Computed values

Compound & System & Method & Highest harmonic wavenumber [cm-1] \\
\hline
aqueous [Mn(NH2OH)2(H2O)4]²⁺ & octahedral, sextet, ligand bound by 1 O on N and 1 amine N, protonated at O on N and amine N; ligand, in any protonation state: hydroxylamine & B3LYP-D4/C-PCM with no outer waters & 3830 \\
aqueous-phase [ZrF$_3$(OH)(H$_2$O)$_4$] & dodecahedral, singlet & B3LYP-D4/C-PCM with no outer waters & 3834 \\
[Al(C$_3$H$_5$O$_3$)(H$_2$O)$_4$]²⁺ dissolved in water & octahedral, singlet, ligand bound by 1 alcohol OH and 1 carboxyl O, protonated at coordinated alcohol O; ligand, in any protonation state: L-lactate & B3LYP-D4/C-PCM with no outer waters & 3802 \\
aqueous species C$_6$H$_9$N$_3$O$_2$ & singlet, protonated at amine N and ring N; ligand, in any protonation state: L-histidinate & B3LYP-D4/C-PCM with no outer waters & 3602 \\
aqueous-phase N$_2$H$_5$⁺ & singlet, protonated at amine N; ligand, in any protonation state: hydrazine & B3LYP-D4/C-PCM with no outer waters & 3562 \\
aqueous-phase [Cu(C$_2$H$_4$N$_4$)(OH)] & linear, singlet, ligand bound by 1 ring N, protonated at ring N; ligand, in any protonation state: 3-amino-1,2,4-triazole & B3LYP-D4/C-PCM with no outer waters & 3800 \\
[Ag(C$_3$H$_2$O$_4$)(H$_2$O)$_2$]⁻ anion in water & roughly seesaw, singlet, ligand bound by 2 carboxyl O; ligand, in any protonation state: malonate & B3LYP-D4/C-PCM with no outer waters & 3826 \\
aqueous [SnF4(H2O)2] & octahedral, singlet & B3LYP-D4/C-PCM with no outer waters & 3770 \\
aqueous [Ni(C3H5O3)(H2O)4]⁺ & octahedral, triplet, ligand bound by 1 alcohol OH and 1 carboxyl O, protonated at coordinated alcohol O; ligand, in any protonation state: L-lactate & B3LYP-D4/C-PCM with no outer waters & 3826 \\
aqueous [Ru(C2F3O2)(H2O)5]²⁺ & octahedral, doublet, ligand bound by 1 carboxyl O; ligand, in any protonation state: trifluoroacetate & B3LYP-D4/C-PCM with no outer waters & 3779 \\
aqueous [Mn(C4H4O6)(H2O)3] & octahedral, sextet, ligand bound by 1 alcohol OH and 2 carboxyl O, protonated at alcohol O and coordinated alcohol O; ligand, in any protonation state: L-tartrate & B3LYP-D4/C-PCM with no outer waters & 3831 \\
[Cu(CH$_2$N$_5$)$_2$]⁻ anion in water & linear, singlet, ligand bound by 2 ring N; ligand, in any protonation state: 5-aminotetrazolate & B3LYP-D4/C-PCM with no outer waters & 3651 \\